Simulation summary

At the DFT (r2SCAN) level, hexagonal YNb2C3 [P63/mmc] shows an elongation of the equilibrium crystal shape of 1.3, an equilibrium morphology flatness of 1, a percentage area of the main crystallographic form in the equilibrium habit of 49 %, a mean specific surface energy of the Wulff polyhedron of 1.89 J/m2, an energy of formation for a particle 5 nanometres in size of -0.282 eV per atom and a particle sphericity from the Wulff construction of 0.92. At the HSE06+D3 level, orthorhombic K7AsS2 [Pnma] shows a computed VBM–CBM gap of 1.52 eV.